Simulation summary

* SnSi4Ge2C3 (Cm, no. 8): DFT (r2SCAN) mean Ge–neighbor distance (4 nearest neighbors) 2.343 Å, mean C–neighbor distance (4 nearest neighbors) 2.033 Å
* GeSi3 (P2/m, no. 10): DFT (r2SCAN) mean Ge–neighbor distance (4 nearest neighbors) 2.404 Å
* Si6CGe5 (C2): DFT (r2SCAN) mean Ge–neighbor distance (4 nearest neighbors) 2.389 Å
* Sn2Ge3 (C2/m): DFT (r2SCAN) mean Ge–neighbor distance (4 nearest neighbors) 2.559 Å
* Si6GeCSn4 (C2, no. 5): DFT (r2SCAN) mean Ge–neighbor distance (4 nearest neighbors) 2.587 Å, mean C–neighbor distance (4 nearest neighbors) 2.129 Å